Calculated properties

formula  case  theory  remark  segregation energy from a substitutional site in bulk MoSi2 (negative if bound) [eV]
Ru replacing Mo at the (114)[1-10] STGB in C11b MoSi2  substituting for Mo 2.1 Å from the boundary plane, one solute atom per 0.81 nm²  DFT (r2SCAN)  not checked against measurements  -0.60
Mo-site Cu substitution at the coincidence interface joining tetragonal MoSi2(110) to Si-terminated 3C-SiC(111)  substituting for Mo 1.3 Å from the interface plane, one solute atom per 0.71 nm², matched at 4:9 surface cells, rotated by 0.1°, SiC strained by -2% and -2.3%  DFT (r2SCAN)  not checked against measurements; an idealized interface, with no sites tried inside the SiC  -1.91
Ti on Mo at the coincident-site interface of tetragonal MoSi2 (110) and bcc Ta (110)  substituting on the most open Mo site, one solute atom per 1.06 nm², matched at 3:7 surface cells, rotated by 24.7°, Ta strained by 1.4% and -3.1%  DFT (r2SCAN)  not checked against measurements; an idealized interface, with no sites tried inside the Ta  -0.22
Mg substituting for Mo at the coincidence interface of tetragonal MoSi2(110) with Ti-terminated TiN(111)  substituting for Mo 3.5 Å from the interface plane, one solute atom per 0.71 nm², matched at 4:9 surface cells, rotated by 0.1°, TiN strained by 0.9% and 0.6%  DFT (r2SCAN)  not checked against measurements; an idealized interface, with no sites tried inside the TiN  0.08